Calculated properties

1. HfTi2CN2 [P-3m1]: DFT-PBEsol ΔH_f -1.6 eV per atom
2. Co2AlBi [P21], (001) surface, 5.0 Å film: DFT-PBEsol (remark: doubtful: it includes the strain energy of another functional's geometry) surface energy per unit area 1.1 J/m²
3. NaLaCd4P4 [P2/m], (100) surface, 14.0 Å film: DFT-PBE electron affinity (EA) 3.3 eV
4. diindium pentatelluride (In2Te5) [Cmc2_1]: DFT (r2SCAN) (remark: doubtful: it includes the strain energy of another functional's geometry) ΔH_f -0.3 eV per atom; vs experimental value: In2Te5 (phase not stated): formation enthalpy = -175.3 kJ/mol (298.15 K)
5. HfZr2TiO8 [I-4], neutral Hf vacancy, 48-atom cell: DFT-PBE calculated max. energy gap near E_F 2.582 eV, calculated HOMO-LUMO gap 0.343 eV
6. In4Se3S [Pm], ultrathin sheet, 1 layer thick: PBE+D3(BJ) (remark: doubtful) valence band maximum below the vacuum level 6.0 eV
7. MgSO4 [Cmcm], Cu substituting for Mg, 25% Cu: DFT-PBE lattice parameter along the a axis 5.252 Å, b lattice parameter 7.973 Å, c-axis lattice parameter 6.646 Å, average bond length at the dopant site (6 nearest neighbors) 2.163 Å, volume change per atom 0.966 %
8. TaHfSi2 [R-3m]: DFT-PBE average DOS within approximately ±0.4 eV of the Fermi level 0.476 states/eV per atom
9. TaNbTe2Se2, sheet: DFT-PBE lattice parameter along the a axis 3.573 Å, b lattice parameter 6.242 Å, average distance from each atom to its closest neighbor 2.676 Å, out-of-plane distance between the outermost atoms 3.646 Å, mean interatomic distance between niobium and its 6 nearest neighbouring atoms 2.744 Å
10. (100)-oriented Zr2Hf3N5 surface [C2/m], d_slab = 9.3 Å: DFT-PBE surface energy per unit area 2.4 J/m²
11. Al6Te2SSe3, ultrathin sheet: DFT-PBEsol (remark: doubtful) valence band maximum below the vacuum level 5.7 eV
12. zinc-blende SiGe: GFN1-xTB (tight binding) θ_D^el 384.0 K
13. Ni2Cu3 [I4/mmm], (110) surface, 3.5 Å film: DFT-PBEsol magnetic moment per atom 0.2 μB/atom
14. (001)-oriented rutile germanium oxide surface [P4_2/mnm], d_slab = 8.7 Å: DFT-PBE (remark: doubtful: it includes the strain energy of another functional's geometry) surface energy per unit area 1.7 J/m²
15. lithium aluminide (LiAl) [R-3m], magnesium at the lithium position, 25% Mg doping, +2% biaxial strain in the (111) plane: DFT-PBEsol lattice parameter along the a axis 4.558 Å, c-axis lattice parameter 11.19 Å, average bond length at the dopant site (8 nearest neighbors) 2.829 Å, volume change per atom 2.688 %
16. CrCuF4 [Cmmm]: SevenNet-l3i5 (machine-learned potential) Hill-averaged shear modulus G_H 12.02 GPa, E_Hill 33.54 GPa